DFT results

cinnabar-type HgTe, F incorporated on the Te sublattice (F_Te) by HSE06 => (+1/−1) defect level above the top of the valence band 0.60 eV, (+1/−1) defect level below the bottom of the conduction band 0.35 eV
ordered Hf0.5Zr0.5O2 in Pc, No. 7, pair made of Ga incorporated on the Hf sublattice and Y incorporated on the Hf sublattice (Ga_Hf–Y_Hf), an ordered alloy by r2SCAN (remark: the host may rearrange around Ga_Hf–Y_Hf(+2); the host may rearrange around Ga_Hf–Y_Hf(+1)) => (+2/+1) defect level above the top of the valence band -0.11 eV
Al1 Cl6 I1 in P21, No. 4, Mg incorporated on the Al sublattice (Mg_Al) by r2SCAN+rVV10 with HSE06 band edges => (0/−1) defect level above the top of the valence band 1.59 eV, (0/−1) defect level below the bottom of the conduction band 1.83 eV
Ga1 In1 O4 Zn1 in P2/m, No. 10, pair made of Li incorporated on the Zn sublattice and an In monovacancy (Li_Zn–V_In), an ordered alloy by PBE0 (remark: Li_Zn–v_In(0) can rearrange into a lower defect; the host may rearrange around Li_Zn–v_In(0); the host may rearrange around Li_Zn–v_In(-1); Li_Zn–v_In can rearrange into a lower defect) => (0/−1) defect level above the top of the valence band 1.38 eV
O3 Sr1 Ti1 in P4mm, No. 99, Nb incorporated on the Ti sublattice (Nb_Ti) by DD-RSH-CAM (remark: By its imaginary polar vibration the perfect crystal would distort at 0 K, and these numbers are for the undistorted form) => (+1/0) defect level above the top of the valence band 4.32 eV, (+1/0) defect level below the bottom of the conduction band 0.00 eV
Al2 As4 Ca3 in C2/c, No. 15, antisite Al on the Ca sublattice (Al_Ca), site 4e at 0 0.1 0.25 by r2SCAN with HSE06 band edges => (+1/0) defect level above the top of the valence band 0.89 eV, (+1/0) defect level below the bottom of the conduction band 0.84 eV, (0/−1) defect level above the top of the valence band 1.20 eV, (0/−1) defect level below the bottom of the conduction band 0.53 eV
Cd2 Mg1 Te3 in Cc, No. 9, Li incorporated on the Mg sublattice (Li_Mg) by r2SCAN+rVV10 with HSE06 band edges => (+1/0) defect level above the top of the valence band 0.03 eV, (+1/0) defect level below the bottom of the conduction band 2.12 eV, (0/−1) defect level above the top of the valence band 0.10 eV, (0/−1) defect level below the bottom of the conduction band 2.05 eV
m-HfO2, pair made of La incorporated on the Hf sublattice and Sr incorporated on the Hf sublattice (La_Hf–Sr_Hf) by PBE0 (remark: the host may rearrange around La_Hf–Sr_Hf(-1)) => (−1/−3) defect level above the top of the valence band 2.00 eV
β-BeO, S incorporated on the O sublattice (S_O) by r2SCAN with HSE06 band edges => (+3/+1) defect level above the top of the valence band 0.86 eV, (+3/+1) defect level below the bottom of the conduction band 8.28 eV, (+1/0) defect level above the top of the valence band 1.83 eV, (+1/0) defect level below the bottom of the conduction band 7.31 eV
β-Si3N4 in P63/m, Ti on Si's site next to interstitial H by HSE06 => (+1/0) defect level above the top of the valence band 2.76 eV, (+1/0) defect level below the bottom of the conduction band 3.01 eV, (0/−1) defect level above the top of the valence band 3.00 eV, (0/−1) defect level below the bottom of the conduction band 2.78 eV, (−1/−2) defect level above the top of the valence band 4.59 eV, (−1/−2) defect level below the bottom of the conduction band 1.19 eV
15R-ZnS, Cl incorporated on the S sublattice (Cl_S), site 3a at 0 0 0.58 by HSE06 (remark: further charges may be stable) => (+1/−1) defect level above the top of the valence band 3.38 eV, (+1/−1) defect level below the bottom of the conduction band 0.04 eV
2H-MoS2, pair made of Cl incorporated on the S sublattice and Ta incorporated on the Mo sublattice (Cl_S–Ta_Mo) by HSE06 => (0/−1) defect level above the top of the valence band 1.37 eV, (0/−1) defect level below the bottom of the conduction band 0.07 eV